First-principles data

With RPBE, we obtain for F diffusion along the Σ11 (332)[1-10] symmetric tilt grain boundary in bcc W (remark: the same calculation in r2SCAN missed its lab check) a F interstitial migration barrier along [1-10] of 2.39 eV and a F interstitial migration barrier along [11-3] of 0.93 eV.

Calculations on Ar diffusing interstitially in α-quartz germanium(IV) oxide (No. 152) (path: the lowest for long-range travel along one line, charge 0) with hybrid DFT (HSE06) (remark: not checked against measurements) yield an activation energy for migration of 0.18 eV, an activation volume for migration (positive when the barrier increases with pressure) of 2.2 Å^3, a slope of migration energy vs. tensile biaxial strain in the (001) plane of -15 meV/%, a min. dE_m/dε over orientations (uniaxial stress ∥ [100], tensile ε > 0) of -69 meV/% and a max. dE_m/dε over orientations (uniaxial stress ∥ [100], tensile ε > 0) of 26 meV/%.

Calculations on the complex formed by a substitutional Ca impurity at the La site and a substitutional N impurity at the O site in rhombohedral lanthanum aluminium oxide (charge +2, atom: N with 2 O at 1.51 Å, 1 Al at 1.84 Å, 1 Ca at 2.29 Å and 3 La at 3.17 to 3.24 Å, part of the defect) with PBEsol ΔSCF on r2SCAN geometries (remark: such values missed their lab check) yield a ΔEB(N 1s) relative to N_O (q = -1) of 6.16 eV.

With r2SCAN ΔSCF on HSE06 geometries, we obtain for a Si atom (bonded to 3 Si at 2.35 to 2.48 Å; 2.1 Å from the defect's centre; 2.4 Å into the Si from the interface) at a Si vacancy (charge 0; 3.4 Å into the Si from the interface) in a stack of fully strained Si0.5Ge0.5 on Si(001) (remark: atoms' shifts narrowly missed their lab check; one small model of the interface; the frozen core made Si's shifts 12% too large in test molecules; includes this model's interface dipole) a Si 2p CLS vs. the mean BE in the defect-free Si0.5Ge0.5 interior of -0.13 eV.

Calculations on a monolayer of GaInTe3 adopting the α-In2Se3 structure, layer sequence Te–In–Te–Ga–Te from top to bottom (the polar form is the one with its fourfold metal below, lowest form kept from a search in a 3×1 cell, on the polar form's lattice, space group P1) with r2SCAN+rVV10 (remark: not checked against measurements; only roughly relaxed, and may have returned to the polar or another known form) yield a magnitude of the electrostatic potential step across it of 0.50 V and a geometric thickness (between the outermost planes of atomic centers) of 7.13 angstrom.

With DFT-PBEsol, we obtain for Pbcn-phase HfO2:La, 6.25% cation-site substitution, 1.56% compensating V_O and 1.56% uncompensated V_O on the O sublattice (fully relaxed, single Hf30La2O62 SQS) (remark: not checked against measurements) a smallest pseudocubic lattice constant of 4.956 angstrom, a pseudocubic lattice parameter bpc, with apc ≤ bpc ≤ cpc of 5.209 angstrom and a long-axis lattice parameter of the pseudocubic cell of 5.681 angstrom.

Calculations on antipolar orthorhombic Pbca ZrO2 with cation fractions of 9.38% gallium and 9.38% vanadium (fully relaxed, single Zr26Ga3V3O64 SQS) with HSE06 on r2SCAN+rVV10 geometries (remark: not checked against measurements; the polar phase is strongly distorted) yield an energy above the polar orthorhombic phase (Pca2_1) of 64.5 meV per formula unit.

With r2SCAN+rVV10, we obtain for a shorted capacitor of wurtzite Al0.67Sc0.33N (0001) on Pt(111) and under W(110) (8 cation planes thick, ordered alloy with zigzag chains of the rarer cation, fcc Pt and bcc W strained to fit the film, abrupt single-domain model, polarized away from the top interface, planes counted from the interface that the polarization points away from) (remark: not checked against measurements; an electrode reconstructed) a local density of states at the Fermi energy in cation plane 7 of 0.0098 per eV per cation and a local density of states at the Fermi energy in cation plane 8 of 0.020 per eV per cation.